Computed values

Task: estimate the HSE06 ΔSCF on r2SCAN+rVV10 geometries result for an O atom (bonded to 2 Si of the surface; one of 3 alike) of reacted O3 (split into 3 × O (on Si)) on OH/H-terminated Si0.5Ge0.5(100) (OH on Si and H on Ge of each dimer, alternating sides along the row) (coverage 0.82 per nm²) (remark: one random arrangement of the alloy; other products may be lower).
Answer: core-level O 1s binding energy (from the vacuum level of the adsorbate-free surface, calibrated to one measured line) 535.41 eV

Q: What does r2SCAN+rVV10 give for OH-covered amorphous HfO2 (6.7 nm⁻²) (1.20 nm² cell) (remark: one patch of a glass that a learned potential made)?
A: The highest occupied level of the slab's upper half (relative to vacuum) is -5.67 eV and the lowest unoccupied level of the slab's upper half (relative to vacuum) is -1.39 eV.

Task: estimate the r2SCAN+rVV10 result for the reaction N-H* + N-AlCl2* → (N)2AlCl* + HCl (later ligand exchange; following N-H* + AlCl3 → N-AlCl2* + HCl; the grafted Al is bonded to one N and two NH2 of the surface) on AlN(10-10), with one NH2 on each top Al and one H on each top N (0.93 nm² cell) (remark: this method missed its lab check on barriers; may be largely strain; other bonds change too; the saddle may be that of another motion).
Answer: activation barrier 1.95 eV, reverse barrier (from the adsorbed products) 0.37 eV and overall barrier (largest rise from any state to a later one, desorption included) 3.19 eV

Q: What does transition-state theory on ωB97M-V//r2SCAN+rVV10 give for the reaction PH3 → PH2* + H* (with the H going to the surface's N, opening one of the surface's Si-N bonds) on amorphous Si3N4 with surface densities of 4.3 NH2 and 4.3 NH per nm² (1.16 nm² cell, gas at 10 Pa) (remark: r2SCAN+rVV10 missed its lab check on sticking probabilities; an unconfirmed saddle; its edge-sharing tetrahedra may be unusually reactive; one patch of a glass that a learned potential made; the saddle may be that of another motion; the slab has a lower form; with estimated vibrations)?
A: The Arrhenius activation energy of the reaction from the adsorbed state (250 °C) is 1.10 eV, the log10 of the rate constant of the reaction from the adsorbed state in s⁻¹ (250 °C) is 0.3, the log10 of the reverse rate constant in s⁻¹ (250 °C) is 5.8 and the log10 of the forward rate per site in s⁻¹, ignoring the reverse reaction (250 °C) is -7.6.

Task: estimate the harmonic transition-state theory on r2SCAN+rVV10//rev-vdW-DF2 result for bond scission in adsorbed AlH2(N(CH3)3) yielding the adsorbates AlH2 and N(CH3)3 on the Rh(111) facet (remark: the same calculation in rev-vdW-DF2 missed its lab check on barriers; a bond is so stretched that an adsorbate may be little more than its pieces; the slab's lower magnetic state isn't used).
Answer: log10 of the backward rate constant in s⁻¹ (300 °C, per site at unit coverages) 5.4

Task: estimate the HSE06 on r2SCAN geometries result for an In atom (bonded to 6 O at 2.08 to 2.30 Å) in In-Ga-Zn oxide (amorphous, 10:1:1 metal atomic ratio) (defect-free, quenched sample 4) (remark: such values missed their lab check, which had only other elements; a learned potential made the glass; the sign means little, as η is near 1).
Answer: quadrupole coupling C_Q of ¹¹⁵In 140 MHz

Task: estimate the rev-vdW-DF2 result for CHCHCHC(ads) → CCHCHC(ads) + H(ads) on TiN(100) with mixed N/Ti termination (remark: this method missed its lab check).
Answer: activation barrier from the adsorbed reactant 1.41 eV

Task: estimate the ωB97M-V//ωB97X-D3(BJ) result for gaseous CrI3 (name: chromium triiodide) (remark: not checked against measurements; includes a large, rough spin-orbit shift; spin-contaminated).
Answer: vertical ionization energy 8.95 eV

Task: estimate the ωB97X-D3(BJ) result for gaseous Os(OH)3 (name: trihydroxoosmium).
Answer: shortest Os-O distance (center to ligand) 1.837 Å, longest Os-O distance (center to ligand) 1.854 Å, smallest O-Os-O angle 114 degrees and largest O-Os-O angle 124 degrees

Task: estimate the HSE06 on r2SCAN geometries result for an O atom (bonded to 1 In and 2 Ga; 3.24 Å from the defect) at interstitial H (charge +1; as a hydroxyl; nearest metals Ga at 2.5 Å, Ga at 2.5 Å, Ga at 2.7 Å, Ga at 3.3 Å and Ga at 3.5 Å) in amorphous indium-gallium oxide (1:2 In:Ga) (remark: such values missed their lab check; a learned potential made the glass).
Answer: quadrupole coupling C_Q of ¹⁷O 5.41 MHz

Task: estimate the LAK on r2SCAN geometries result for a Ga atom (bonded to 5 O; 3.42 Å from the defect) at interstitial H (charge -1; as H on metal; nearest metals Ga at 1.7 Å, Ga at 1.8 Å, Ga at 2.6 Å, Ga at 3.2 Å and Ga at 3.4 Å) in amorphous Ga2O3 (a-Ga2O3) (remark: such values missed their lab check; a learned potential made the glass; usually not the lowest form at this charge; the sign means little, as η is near 1).
Answer: quadrupole coupling C_Q of ⁷¹Ga 13.6 MHz

Q: What does r2SCAN+rVV10 give for SiH4 adsorbed on the α-cristobalite SiO2 (101) surface (4.9 single silanols nm⁻²) (coverage 0.61 per nm², intact)?
A: The shortest nonbonded distance from adsorbate Si to surface O is 3.35 Å and the largest change in Si-H bond length on adsorption is 0.002 Å.